{"formula": "wurtzite-structure GaN containing 25 at.% strontium and 25 at.% hafnium relative to total cations", "case": "zero stress, one Ga24Sr12Hf12N48 special quasirandom structure (SQS)", "xc": "r2SCAN", "remark": "not checked against measurements", "static dielectric tensor component ε_11 = ε_22 at constant strain (3 ∥ c)": 12.49, "static dielectric constant parallel to c at constant strain, ε_∥^S": 15.24}